Computed values

We ran r²SCAN on Hf₅ZrFeAs₂ (Amm2, orthorhombic) and found that its vt (polycrystal) is 2.611 km s⁻¹ and its θD from elastic constants is 325.4 K. We ran HISS+SOC on a (0 1 0) slab of Rb₄Au₂O (C2/m, monoclinic) (4.3 Å film) and found that its calculated band gap Eg is 2.17 eV.